First-principles data

compound  symmetry  system  functional  remark  result
MoSeTe  -  free-standing 2D crystal, 180°-twisted bilayer with Te in the hollow position  HSE06 hybrid DFT  -  theoretical band gap 1.22 eV
CoCu  P4/nmm  2/2 superlattice  LDA (VWN)  -  density of states within about 0.4 eV of the Fermi level 0.943 states/eV per atom; spin polarisation near the Fermi level -51.78 %; largest spin moment on one atom 1.509 μB
Zr6AlSn  Pm-3  -  PET-OMat-S (machine-learned potential)  -  longitudinal speed of sound in a polycrystal 4.720 km/s; transverse speed of sound in a polycrystal 2.471 km/s; elastic Debye temperature 294.5 K
BiSbSeTe2  -  free-standing 2D crystal, bilayer, 0° twist, Te atop Te  HSE06 hybrid DFT  -  theoretical smallest direct gap 1.064 eV
TaNbCN  P321  1/1 superlattice  PET-MAD-S 1.6 (machine-learned potential)  -  volume 11.8 Å³ per atom
SbGaSe2S  -  free-standing 2D crystal, 2L, θ = 180°, Se atop S  r²SCAN+rVV10  doubtful  ionization energy 5.39 eV
MoSTe  P6_3mc  -  PBE+D3(BJ)  -  volume 20.3 Å³ per atom
HfScN2  P4/nmm  2/2 superlattice  DFT (PBE)  -  volume 11.6 Å³ per atom